First-principles data

Compound & Symmetry & System & Theory & High-frequency dielectric constant ε_∞ in the independent-particle approximation \\
\hline
bismuth tetroxide & C2/c & gap: HSE06, wavelength: 589, thickness: 500 & r²SCAN with independent particles and HSE06's gap & 6.21 \\
Hf7O8N4 & P1 & gap: HSE06, wavelength: 589, thickness: 500 & r²SCAN+rVV10 with independent particles and HSE06's gap & 5.27 \\
Ti2N2BrCl & Pmmn & gap: HSE06, wavelength: 589, thickness: 500 & r²SCAN+D3 with independent particles and HSE06's gap & 7.02 \\